Relaxed structures from a DFT study of these cases:
- a Si vacancy with added 3 H near the interface of pseudomorphic Si0.75Ge0.25 on Si(001)
- a Si vacancy near the interface of pseudomorphic Si0.75Ge0.25 on Si(001)

They can include metastable forms and reference structures, such as a clean host or a free molecule. Learned potentials proposed many of the starting structures, and made any amorphous part.

A periodic cell (Ge30H3Si209, net moment 1 μB), relaxed in r2SCAN:
242
Lattice="12.174 0 0 0 12.174 0 0 0 32.9198" pbc="T T T"
Si 7.906 0.595 0.69
Si 11.554 1.851 0.696
Si 3.028 3.029 0.713
Si 6.671 4.283 0.692
Ge 10.335 5.472 0.716
Si 1.82 6.681 0.711
Si 5.46 7.921 0.709
Ge 9.112 9.131 0.715
Ge 0.619 10.306 0.693
Si 4.26 11.561 0.717
Ge 0.006 0.023 2.089
Si 3.652 1.213 2.082
Ge 7.303 2.441 2.084
Si 10.961 3.631 2.106
Si 2.4 4.848 2.063
Si 6.098 6.105 2.057
Si 9.744 7.307 2.119
Si 1.223 8.478 2.109
Si 4.851 9.735 2.088
Si 8.467 10.976 2.088
Ge 4.242 5.494 3.439
Si 7.905 6.708 3.437
Si 1.857 0.607 3.467
Si 5.463 1.795 3.461
Si 9.156 3.028 3.476
Si 0.596 4.273 3.459
Si 11.574 7.893 3.475
Si 3.034 9.133 3.466
Si 6.665 10.351 3.461
Ge 10.301 11.565 3.496
Si 6.084 0.001 4.838
Si 3.608 7.317 4.839
Si 7.292 8.515 4.789
Si 10.97 9.708 4.828
Si 2.461 10.972 4.824
Si 9.716 1.242 4.89
Ge 1.206 2.433 4.866
Ge 4.865 3.625 4.874
Ge 8.528 4.877 4.851
Si 0 6.076 4.854
Si 7.885 0.638 6.219
Si 10.379 5.464 6.247
Si 1.819 6.682 6.222
Ge 5.477 7.883 6.201
Ge 9.132 9.079 6.2
Ge 0.616 10.365 6.221
Si 4.258 11.613 6.198
Si 11.532 1.824 6.265
Si 3.027 3.048 6.279
Si 6.703 4.252 6.258
Si 12.171 0.026 7.637
Si 3.654 1.224 7.614
Si 7.302 2.439 7.614
Si 10.958 3.65 7.632
Si 2.428 4.877 7.619
Si 6.08 6.054 7.618
Si 9.722 7.249 7.614
Si 1.208 8.498 7.58
Ge 4.88 9.784 7.595
Ge 8.537 10.974 7.609
Si 1.831 0.629 8.982
Si 5.476 1.854 8.973
Si 9.127 3.029 8.987
Si 0.612 4.266 8.995
Si 4.262 5.447 8.979
Si 7.904 6.648 8.968
Ge 11.554 7.914 8.997
Ge 3.006 9.143 8.995
Si 6.709 10.353 8.993
Si 10.374 11.573 9.017
Si 8.492 4.843 10.343
Ge 6.116 0.026 10.365
Si 9.731 1.212 10.358
Si 1.253 2.453 10.35
Si 4.871 3.65 10.37
Si 0.027 6.076 10.378
Ge 3.662 7.269 10.401
Ge 7.316 8.503 10.367
Si 10.953 9.76 10.403
Si 2.378 10.987 10.365
Ge 11.589 1.797 11.733
Si 3.048 3.061 11.742
Si 6.696 4.254 11.739
Ge 10.322 5.507 11.727
Ge 4.222 11.582 11.749
Si 7.949 0.626 11.774
Si 1.811 6.674 11.783
Si 5.503 7.873 11.784
Si 9.138 9.158 11.77
Si 0.609 10.343 11.76
Si 3.619 1.252 13.127
Si 7.323 2.45 13.114
Si 2.451 4.865 13.138
Si 6.113 6.06 13.142
Si 9.701 7.336 13.131
Si 1.243 8.525 13.115
Si 8.528 10.971 13.14
Ge 10.957 3.656 13.165
Ge 4.881 9.715 13.165
Si 0.01 12.137 13.15
Si 1.835 0.592 14.489
Ge 5.479 1.833 14.515
Si 9.093 3.068 14.523
Si 0.647 4.257 14.509
Si 4.283 5.469 14.499
Si 7.916 6.704 14.525
Ge 11.558 7.946 14.497
Si 3.027 9.107 14.537
Si 6.729 10.361 14.534
Si 10.351 11.556 14.503
Ge 9.719 1.219 15.898
Ge 1.23 2.42 15.907
Si 4.878 3.683 15.913
Si 8.521 4.883 15.898
Ge 0.026 6.073 15.911
Si 3.693 7.284 15.87
Si 7.32 8.533 15.892
Si 10.952 9.774 15.905
Si 2.449 10.968 15.862
Si 6.087 12.155 15.909
Si 1.904 6.68 17.25
Si 0.626 10.394 17.22
Si 7.878 0.599 17.292
Si 11.555 1.827 17.302
Si 3.077 3.052 17.289
Si 6.704 4.28 17.273
Si 10.34 5.463 17.287
Si 5.496 7.918 17.259
Si 9.139 9.145 17.271
Si 4.256 11.556 17.258
Si 1.322 8.562 18.502
Si 3.659 1.208 18.633
Si 7.291 2.442 18.637
Si 6.085 6.096 18.643
Si 9.652 7.28 18.575
Si 4.868 9.736 18.629
Si 8.508 10.957 18.647
Si 12.17 12.17 18.644
Si 10.943 3.646 18.656
Si 2.44 4.863 18.652
H 0.102 8.142 19.226
Si 1.831 0.588 19.995
Si 5.473 1.824 20.005
Si 9.107 3.06 20.008
Si 0.618 4.205 20.005
Si 4.261 5.472 20.007
Si 7.908 6.71 20.017
Si 3.045 9.124 19.996
Si 6.683 10.348 20.002
Si 10.319 11.616 20.003
H 11.713 7.011 20.543
H 11.129 8.721 20.54
Si 9.713 1.248 21.371
Si 1.22 2.395 21.367
Si 4.859 3.646 21.369
Si 8.504 4.877 21.373
Si 0.004 5.938 21.446
Si 3.635 7.293 21.36
Si 7.283 8.531 21.375
Si 10.866 9.86 21.445
Si 2.425 10.941 21.359
Si 6.075 12.172 21.366
Si 7.896 0.606 22.733
Si 11.553 1.82 22.73
Si 3.033 3.036 22.729
Si 6.681 4.258 22.731
Si 1.819 6.685 22.736
Si 5.456 7.909 22.727
Si 0.597 10.349 22.732
Si 4.245 11.56 22.725
Si 10.316 5.438 22.769
Si 9.078 9.147 22.772
Si 3.638 1.211 24.09
Si 7.288 2.43 24.094
Si 10.935 3.624 24.12
Si 2.426 4.861 24.096
Si 6.07 6.084 24.09
Si 9.725 7.3 24.094
Si 1.194 8.514 24.087
Si 4.851 9.735 24.089
Si 8.484 10.967 24.124
Si 12.16 12.171 24.097
Si 3.023 9.127 25.445
Si 1.811 0.61 25.455
Si 5.462 1.82 25.453
Si 9.108 3.021 25.47
Si 0.596 4.256 25.457
Si 4.25 5.471 25.455
Si 7.898 6.689 25.452
Si 11.548 7.908 25.455
Si 6.662 10.348 25.47
Si 10.332 11.562 25.46
Si 6.061 -0.001 26.825
Si 9.723 1.206 26.832
Si 1.206 2.433 26.82
Si 4.857 3.645 26.814
Si 8.504 4.86 26.815
Si 12.159 6.082 26.816
Si 3.636 7.302 26.806
Si 7.289 8.515 26.814
Si 10.942 9.734 26.816
Si 2.419 10.954 26.81
Si 7.892 0.598 28.183
Si 11.554 1.825 28.181
Si 3.033 3.041 28.177
Si 6.68 4.252 28.177
Si 10.331 5.469 28.173
Si 1.814 6.695 28.172
Si 5.463 7.905 28.168
Si 9.115 9.126 28.175
Si 0.597 10.345 28.172
Si 4.237 11.563 28.181
Si 3.637 1.218 29.542
Si 7.287 2.426 29.54
Si 10.944 3.65 29.543
Si 2.425 4.87 29.533
Si 6.066 6.079 29.532
Si 9.721 7.296 29.529
Si 1.209 8.521 29.533
Si 4.859 9.73 29.527
Si 8.507 10.95 29.541
Si 12.167 12.171 29.534
Si 1.814 0.606 30.901
Si 5.462 1.822 30.907
Si 9.114 3.035 30.898
Si 0.605 4.262 30.895
Si 4.245 5.476 30.902
Si 7.891 6.692 30.887
Si 11.552 7.904 30.881
Si 3.041 9.121 30.893
Si 6.678 10.342 30.894
Si 10.34 11.568 30.89
Si 8.485 4.863 32.242
Si 0.009 6.095 32.249
Si 7.265 8.51 32.246
Si 10.944 9.731 32.224
Si 2.463 10.956 32.245
Si 9.733 1.214 32.263
Si 1.209 2.435 32.259
Si 4.847 3.65 32.267
Si 3.64 7.301 32.27
Si 6.077 12.166 32.262

A periodic cell (Ge30H3Si209, charge +1), relaxed in r2SCAN:
242
Lattice="12.174 0 0 0 12.174 0 0 0 32.9198" pbc="T T T"
Si 7.917 0.6 0.695
Si 11.566 1.854 0.7
Si 3.039 3.033 0.717
Si 6.682 4.288 0.697
Ge 10.345 5.476 0.721
Si 1.831 6.686 0.715
Si 5.472 7.928 0.713
Ge 9.123 9.136 0.721
Ge 0.631 10.31 0.697
Si 4.271 11.566 0.721
Ge 0.012 0.024 2.092
Si 3.658 1.215 2.085
Ge 7.308 2.443 2.087
Si 10.966 3.633 2.11
Si 2.405 4.85 2.066
Si 6.104 6.108 2.061
Si 9.749 7.309 2.124
Si 1.229 8.48 2.112
Si 4.856 9.739 2.092
Si 8.472 10.977 2.093
Ge 4.246 5.495 3.441
Si 7.909 6.709 3.441
Si 1.861 0.609 3.47
Si 5.467 1.797 3.464
Si 9.159 3.029 3.479
Si 0.6 4.274 3.462
Si 11.578 7.894 3.479
Si 3.038 9.134 3.468
Si 6.669 10.352 3.465
Ge 10.305 11.567 3.499
Si 6.084 0.001 4.84
Si 3.606 7.316 4.841
Si 7.29 8.514 4.793
Si 10.968 9.708 4.83
Si 2.461 10.971 4.825
Si 9.715 1.242 4.893
Ge 1.204 2.433 4.868
Ge 4.864 3.624 4.876
Ge 8.526 4.876 4.854
Si 12.172 6.075 4.857
Si 7.882 0.637 6.222
Si 1.816 6.68 6.223
Ge 5.473 7.879 6.202
Ge 9.129 9.078 6.202
Ge 0.613 10.365 6.221
Si 4.255 11.612 6.198
Si 11.528 1.824 6.267
Si 3.023 3.046 6.28
Si 6.7 4.25 6.261
Si 10.375 5.462 6.251
Si 12.163 0.024 7.636
Si 3.647 1.221 7.614
Si 7.294 2.435 7.617
Si 10.948 3.647 7.636
Si 2.419 4.873 7.619
Si 6.07 6.048 7.622
Si 9.713 7.246 7.616
Si 1.199 8.495 7.579
Ge 4.872 9.779 7.592
Ge 8.529 10.971 7.61
Si 1.821 0.627 8.98
Si 5.465 1.849 8.973
Si 9.116 3.026 8.992
Si 0.603 4.263 8.996
Si 4.25 5.439 8.983
Si 7.894 6.644 8.971
Ge 11.545 7.912 8.997
Ge 2.996 9.141 8.99
Si 6.698 10.347 8.992
Si 10.365 11.571 9.016
Si 8.473 4.838 10.348
Ge 6.102 0.017 10.363
Si 9.719 1.206 10.36
Si 1.241 2.447 10.35
Si 4.853 3.637 10.375
Si 0.013 6.072 10.376
Ge 3.646 7.264 10.394
Ge 7.301 8.498 10.368
Si 10.939 9.756 10.402
Si 2.361 10.982 10.359
Ge 11.578 1.793 11.733
Si 6.673 4.248 11.743
Ge 10.308 5.501 11.724
Ge 4.198 11.578 11.745
Si 7.932 0.616 11.77
Si 3.031 3.045 11.752
Si 1.799 6.668 11.779
Si 5.48 7.868 11.782
Si 9.121 9.155 11.769
Si 0.593 10.339 11.757
Si 3.597 1.229 13.143
Si 7.301 2.436 13.106
Si 2.435 4.857 13.134
Si 6.08 6.059 13.144
Si 9.678 7.329 13.125
Si 1.222 8.518 13.107
Si 8.509 10.964 13.141
Si 12.167 12.131 13.149
Ge 10.941 3.65 13.162
Ge 4.854 9.713 13.157
Si 1.802 0.572 14.512
Ge 5.461 1.823 14.516
Si 9.073 3.047 14.507
Si 0.638 4.246 14.502
Si 4.249 5.462 14.514
Si 7.887 6.694 14.514
Ge 11.538 7.939 14.488
Si 2.995 9.099 14.541
Si 6.694 10.362 14.526
Si 10.335 11.557 14.502
Ge 9.704 1.215 15.902
Ge 1.217 2.416 15.912
Si 4.863 3.673 15.912
Si 8.485 4.856 15.865
Ge 12.162 6.06 15.895
Si 3.655 7.293 15.887
Si 7.269 8.529 15.864
Si 10.912 9.759 15.89
Si 2.428 10.934 15.894
Si 6.07 12.15 15.915
Si 10.296 5.419 17.238
Si 9.073 9.15 17.228
Si 7.865 0.596 17.299
Si 11.545 1.831 17.303
Si 3.071 3.043 17.288
Si 6.689 4.269 17.267
Si 1.836 6.646 17.292
Si 5.466 7.908 17.265
Si 0.545 10.38 17.271
Si 4.235 11.555 17.275
Si 9.652 7.276 18.494
Si 1.47 8.61 18.457
Si 3.659 1.213 18.646
Si 7.293 2.445 18.641
Si 6.098 6.093 18.637
Si 4.862 9.734 18.628
Si 8.498 10.951 18.645
Si 12.16 0.019 18.669
Si 10.944 3.654 18.657
Si 2.459 4.844 18.673
H 10.898 7.68 19.19
Si 1.837 0.597 20.009
Si 5.482 1.827 20.012
Si 9.114 3.065 20.01
Si 0.629 4.205 20.011
Si 4.286 5.473 20.014
Si 7.925 6.716 20
Si 6.681 10.349 20.02
Si 10.312 11.622 20.015
Si 3.049 9.126 20.073
H 12.053 7.112 20.516
H 11.43 8.83 20.533
Si 6.093 0.008 21.377
Si 9.725 1.26 21.38
Si 1.236 2.403 21.382
Si 4.885 3.65 21.38
Si 8.533 4.894 21.363
Si 0.105 5.975 21.439
Si 3.679 7.278 21.393
Si 7.32 8.533 21.37
Si 10.956 9.893 21.445
Si 2.441 10.974 21.396
Si 7.917 0.615 22.742
Si 11.57 1.833 22.739
Si 3.057 3.046 22.74
Si 6.714 4.271 22.734
Si 10.363 5.491 22.728
Si 5.502 7.918 22.741
Si 9.139 9.144 22.741
Si 4.276 11.574 22.745
Si 1.876 6.679 22.788
Si 0.631 10.391 22.785
Si 0.014 0.034 24.134
Si 3.664 1.225 24.105
Si 7.316 2.444 24.099
Si 10.969 3.664 24.097
Si 2.471 4.857 24.133
Si 6.103 6.089 24.101
Si 9.761 7.315 24.092
Si 1.227 8.527 24.106
Si 4.882 9.743 24.099
Si 8.529 10.966 24.106
Si 1.843 0.633 25.479
Si 5.492 1.834 25.462
Si 9.143 3.048 25.458
Si 0.62 4.268 25.466
Si 4.291 5.477 25.479
Si 7.932 6.7 25.454
Si 11.576 7.92 25.465
Si 3.055 9.138 25.461
Si 6.704 10.353 25.463
Si 10.355 11.574 25.47
Si 6.094 0.005 26.822
Si 9.747 1.226 26.828
Si 1.229 2.452 26.837
Si 4.889 3.652 26.833
Si 8.533 4.872 26.818
Si 0.008 6.093 26.825
Si 3.663 7.31 26.819
Si 7.318 8.524 26.816
Si 10.965 9.745 26.825
Si 2.445 10.966 26.822
Si 7.917 0.614 28.183
Si 11.574 1.834 28.189
Si 3.058 3.056 28.19
Si 6.71 4.261 28.187
Si 10.354 5.479 28.181
Si 1.837 6.704 28.18
Si 5.49 7.915 28.175
Si 9.138 9.136 28.182
Si 0.619 10.354 28.18
Si 4.268 11.573 28.184
Si 0.011 0.004 29.541
Si 3.658 1.225 29.547
Si 7.308 2.434 29.549
Si 2.445 4.881 29.544
Si 6.087 6.088 29.538
Si 9.74 7.304 29.536
Si 1.227 8.529 29.54
Si 4.88 9.739 29.532
Si 8.527 10.962 29.542
Si 10.962 3.658 29.551
Si 1.833 0.612 30.904
Si 5.48 1.831 30.912
Si 9.132 3.041 30.906
Si 0.621 4.268 30.902
Si 4.264 5.486 30.91
Si 7.909 6.699 30.894
Si 11.569 7.911 30.887
Si 3.06 9.129 30.897
Si 6.697 10.353 30.898
Si 10.356 11.575 30.896
Si 8.498 4.868 32.248
Si 10.956 9.736 32.23
Si 2.475 10.962 32.249
Si 9.746 1.218 32.269
Si 1.222 2.439 32.263
Si 4.859 3.656 32.272
Si 0.021 6.1 32.255
Si 3.653 7.308 32.275
Si 7.279 8.518 32.251
Si 6.089 12.173 32.267

A periodic cell (Ge30H3Si209, charge +1), relaxed in r2SCAN:
242
Lattice="12.174 0 0 0 12.174 0 0 0 32.9198" pbc="T T T"
Si 7.917 0.593 0.696
Si 11.567 1.846 0.701
Si 3.04 3.025 0.718
Si 6.683 4.28 0.697
Ge 10.346 5.468 0.721
Si 1.831 6.677 0.715
Si 5.47 7.916 0.713
Ge 9.123 9.128 0.721
Ge 0.63 10.302 0.699
Si 4.27 11.558 0.723
Ge 0.014 0.019 2.094
Si 3.66 1.21 2.086
Ge 7.311 2.438 2.088
Si 10.971 3.627 2.11
Si 2.409 4.845 2.067
Si 6.107 6.102 2.062
Si 9.752 7.303 2.124
Si 1.232 8.474 2.112
Si 4.858 9.732 2.092
Si 8.475 10.973 2.093
Ge 4.25 5.495 3.442
Si 7.912 6.709 3.441
Si 1.864 0.608 3.472
Si 5.47 1.796 3.465
Si 9.163 3.029 3.479
Si 0.604 4.273 3.463
Si 11.581 7.893 3.479
Si 3.04 9.133 3.469
Si 6.671 10.351 3.464
Ge 10.307 11.567 3.5
Si 6.088 0.002 4.841
Si 3.613 7.318 4.843
Si 7.297 8.517 4.793
Si 10.974 9.71 4.83
Si 2.466 10.973 4.827
Si 9.72 1.244 4.893
Ge 1.21 2.434 4.87
Ge 4.869 3.626 4.877
Ge 8.533 4.878 4.854
Si 0.005 6.077 4.857
Si 7.887 0.643 6.222
Si 10.381 5.469 6.25
Si 1.822 6.686 6.224
Ge 5.48 7.888 6.204
Ge 9.135 9.085 6.203
Ge 0.618 10.371 6.223
Si 4.26 11.618 6.201
Si 11.533 1.83 6.268
Si 3.029 3.052 6.282
Si 6.706 4.257 6.261
Si 12.17 0.033 7.638
Si 3.654 1.23 7.617
Si 7.302 2.444 7.617
Si 10.956 3.656 7.635
Si 2.427 4.882 7.62
Si 6.081 6.059 7.62
Si 9.722 7.254 7.615
Si 1.207 8.503 7.581
Ge 4.881 9.79 7.597
Ge 8.538 10.981 7.611
Si 1.828 0.64 8.983
Si 5.474 1.863 8.975
Si 9.123 3.04 8.991
Si 0.61 4.275 8.995
Si 4.261 5.455 8.98
Si 7.904 6.657 8.97
Ge 11.553 7.924 8.998
Ge 3.004 9.152 8.994
Si 6.709 10.363 8.996
Si 10.373 11.584 9.02
Si 8.485 4.853 10.348
Ge 6.115 0.037 10.368
Si 9.728 1.224 10.362
Si 1.249 2.464 10.353
Si 4.865 3.658 10.371
Si 0.023 6.085 10.377
Ge 3.656 7.277 10.398
Ge 7.313 8.512 10.368
Si 10.949 9.77 10.403
Si 2.371 10.997 10.361
Ge 11.586 1.813 11.738
Si 3.042 3.075 11.745
Si 6.684 4.268 11.743
Ge 10.318 5.519 11.726
Ge 4.213 11.595 11.743
Si 7.947 0.642 11.779
Si 1.806 6.686 11.782
Si 5.495 7.884 11.78
Si 9.133 9.172 11.769
Si 0.603 10.356 11.759
Si 3.613 1.264 13.124
Si 7.318 2.469 13.12
Si 2.441 4.881 13.143
Si 6.089 6.074 13.144
Si 9.693 7.348 13.128
Si 1.235 8.538 13.112
Si 8.524 10.985 13.141
Ge 10.952 3.675 13.17
Ge 4.867 9.728 13.153
Si 0.006 12.151 13.15
Si 1.831 0.607 14.488
Ge 5.47 1.847 14.513
Si 9.09 3.089 14.53
Si 0.64 4.279 14.519
Si 4.26 5.492 14.515
Si 7.9 6.713 14.511
Ge 11.549 7.96 14.493
Si 3.018 9.121 14.532
Si 6.71 10.379 14.518
Si 10.35 11.571 14.506
Ge 9.717 1.237 15.9
Ge 1.227 2.436 15.906
Si 4.862 3.694 15.909
Si 8.504 4.905 15.901
Ge 0.008 6.099 15.924
Si 3.651 7.309 15.892
Si 7.281 8.544 15.858
Si 10.943 9.784 15.905
Si 2.448 10.981 15.856
Si 6.081 12.168 15.904
Si 5.479 7.927 17.25
Si 9.089 9.159 17.219
Si 0.627 10.41 17.215
Si 7.875 0.614 17.287
Si 11.554 1.856 17.303
Si 3.067 3.07 17.293
Si 6.686 4.284 17.266
Si 10.318 5.486 17.29
Si 1.858 6.717 17.295
Si 4.255 11.571 17.256
Si 0.025 0.025 18.63
Si 3.664 1.227 18.631
Si 7.287 2.451 18.632
Si 6.04 6.09 18.629
Si 9.58 7.319 18.573
Si 1.34 8.634 18.562
Si 4.899 9.756 18.621
Si 8.502 10.958 18.624
Si 10.936 3.675 18.661
Si 2.422 4.884 18.66
H 10.629 7.814 19.496
H 0.195 8.369 19.462
Si 10.353 11.569 19.949
Si 1.841 0.624 19.999
Si 5.479 1.828 20.006
Si 9.114 3.037 19.999
Si 0.597 4.269 20.013
Si 4.245 5.474 20.013
Si 7.848 6.673 20.001
Si 3.104 9.153 20.002
Si 6.705 10.351 20.003
H 11.796 7.219 20.779
Si 9.734 1.216 21.374
Si 1.222 2.44 21.367
Si 4.867 3.648 21.371
Si 8.513 4.861 21.371
Si 3.651 7.303 21.368
Si 7.277 8.511 21.358
Si 2.463 10.972 21.352
Si 6.088 12.172 21.363
Si 0.029 5.998 21.509
Si 10.878 9.971 21.545
Si 7.914 0.589 22.727
Si 11.573 1.808 22.721
Si 3.048 3.036 22.735
Si 6.695 4.247 22.734
Si 5.471 7.902 22.74
Si 9.104 9.074 22.738
Si 0.667 10.314 22.73
Si 4.273 11.563 22.737
Si 10.326 5.423 22.772
Si 1.87 6.668 22.78
Si 3.658 1.211 24.095
Si 7.306 2.419 24.095
Si 10.948 3.609 24.122
Si 2.463 4.844 24.126
Si 6.09 6.074 24.098
Si 9.746 7.27 24.116
Si 1.227 8.493 24.119
Si 4.866 9.73 24.095
Si 8.521 10.951 24.102
Si 12.169 12.164 24.093
Si 1.838 0.59 25.454
Si 5.484 1.81 25.457
Si 9.126 3.006 25.472
Si 0.614 4.242 25.459
Si 4.282 5.457 25.476
Si 7.911 6.676 25.465
Si 11.569 7.895 25.468
Si 3.052 9.122 25.467
Si 6.692 10.323 25.459
Si 10.354 11.538 25.458
Si 9.739 1.19 26.832
Si 1.216 2.417 26.818
Si 4.884 3.631 26.828
Si 8.523 4.846 26.822
Si 0.003 6.066 26.825
Si 3.658 7.289 26.82
Si 7.307 8.504 26.824
Si 10.961 9.72 26.827
Si 2.44 10.946 26.824
Si 6.091 12.16 26.818
Si 7.911 0.585 28.186
Si 11.571 1.809 28.183
Si 3.052 3.025 28.176
Si 6.702 4.24 28.19
Si 10.348 5.457 28.18
Si 1.832 6.683 28.178
Si 5.481 7.896 28.18
Si 9.132 9.117 28.184
Si 0.615 10.335 28.181
Si 4.266 11.553 28.183
Si 3.658 1.208 29.546
Si 7.306 2.415 29.548
Si 10.96 3.637 29.547
Si 2.439 4.855 29.534
Si 6.084 6.07 29.54
Si 9.736 7.285 29.536
Si 1.224 8.51 29.54
Si 4.875 9.723 29.536
Si 8.522 10.941 29.549
Si 0.008 12.16 29.541
Si 1.832 0.597 30.904
Si 5.479 1.816 30.913
Si 9.131 3.026 30.904
Si 0.619 4.251 30.899
Si 4.259 5.466 30.905
Si 7.906 6.685 30.895
Si 11.566 7.896 30.887
Si 3.055 9.114 30.899
Si 6.692 10.336 30.902
Si 10.354 11.561 30.898
Si 8.499 4.856 32.247
Si 10.956 9.724 32.231
Si 9.747 1.207 32.27
Si 1.223 2.427 32.263
Si 4.86 3.644 32.273
Si 0.021 6.086 32.253
Si 3.651 7.292 32.272
Si 7.278 8.504 32.253
Si 2.474 10.95 32.25
Si 6.088 12.161 32.269
